BaPtF<sub>6</sub> in R-3, no. 148; r2SCAN; density ρ: 6.52 g cm⁻³; formation energy with respect to competing phases: -207 meV per atom; cohesive energy (E<sub>coh</sub>): 4.30 eV per atom
AlTaO<sub>4</sub> in C2/m, no. 12; r2SCAN; density ρ: 6.41 g cm⁻³; formation energy with respect to competing phases: 7 meV per atom; cohesive energy (E<sub>coh</sub>): 7.02 eV per atom; vs experimental value: AlTaO4 (alumotantite, Pbcn): density = 7.47 g/cm³
KAcPo<sub>2</sub> in P4/mmm, no. 123; r2SCAN+rVV10; density ρ: 7.41 g cm⁻³; cohesive energy (E<sub>coh</sub>): 3.78 eV per atom; density of states at the Fermi level: 0.031 per eV per atom
alpha-RbN3 in I4/mcm; r2SCAN+rVV10; density ρ: 2.94 g cm⁻³; formation energy with respect to competing phases: -47 meV per atom; cohesive energy (E<sub>coh</sub>): 4.04 eV per atom; vs experimental value: density = 2.79 g/cm³
MoGeSi in I4mm, no. 107; r2SCAN+rVV10; density ρ: 7.72 g cm⁻³; formation energy with respect to competing phases: 48 meV per atom; cohesive energy (E<sub>coh</sub>): 5.25 eV per atom; density of states at the Fermi level: 0.07 per eV per atom
Bi<sub>2</sub>Te<sub>3</sub> in R3m, no. 160; rev-vdW-DF2; density ρ: 7.58 g cm⁻³; vs experimental value: Bi2Te3 (tellurobismuthite, R-3m): density = 7.642 g/cm³
Mn<sub>13</sub>ZnSi<sub>21</sub>P in C2, no. 5; r2SCAN; density ρ: 5.50 g cm⁻³; cohesive energy (E<sub>coh</sub>): 4.23 eV per atom
cubic Cs₂KAlCl₆ in Fm3̄m; r2SCAN+rVV10; density ρ: 3.09 g cm⁻³; formation energy with respect to competing phases: -3 meV per atom; cohesive energy (E<sub>coh</sub>): 3.62 eV per atom